DFT results

According to r2SCAN on HSE06 geometries, Hg replacing Ga in alpha-GaN (net charge 0, electron spin 1/2, roughly Cs local symmetry) has a total net spin on gallium atoms of -0.01 electrons, a total net spin on mercury atoms of 0.07 electrons and a total net spin on nitrogen atoms of 0.94 electrons.
According to r2SCAN on HSE06 geometries, a defect pair of Li replacing Ga and In replacing Ga in monoclinic Ga₂O₃ (q = -1, S = 1/2, 4-fold and 6-fold coordinated Ga sites with mean O–Ga distances of 1.84 and 2.00 Å, approximate C1 symmetry) has a total net spin on gallium atoms of -0.01 electrons, a total net spin on indium atoms of -0.01 electrons, a total net spin on lithium atoms of 0.00 electrons and a total net spin on oxygen atoms of 1.02 electrons.
According to PBEsol on HSE06 geometries, Ga on Ti's site next to interstitial H in rutile TiO2 (P42/mnm) (charge -1, spin 1/2, about C1 symmetry) has a total net spin on gallium atoms of 0.00 electrons, a total net spin on hydrogen atoms of 0.00 electrons, a total net spin on oxygen atoms of 0.03 electrons and a total net spin on titanium atoms of 0.97 electrons.
At the hybrid DFT (HSE06) level, a defect pair of a Zn-on-Ga antisite defect and Li replacing Zn in InGaZnO₄ (P2/m, #10) (Ga/Zn order: rows, net charge: -1, spin: 1/2, symmetry: ~C1) shows a total net spin on gallium atoms of 0.00 electrons, a total net spin on indium atoms of 0.00 electrons, a total net spin on lithium atoms of -0.01 electrons, a total net spin on oxygen atoms of 1.01 electrons and a total net spin on zinc atoms of 0.00 electrons.
According to DD-PBE0 on HSE06 geometries, a defect pair of interstitial H and Ga replacing Si in zinc blende Si₀.₅Ge₀.₅ (F-43m, #216) (ordered alloy, q = -1, S = 1/2, near-Cs symmetry) (remark: this charge is never the stable one; probably depends on the cell's size) has a total net spin on gallium atoms of 0.01 electrons, a total net spin on germanium atoms of 0.36 electrons, a total net spin on hydrogen atoms of 0.05 electrons and a total net spin on silicon atoms of 0.58 electrons.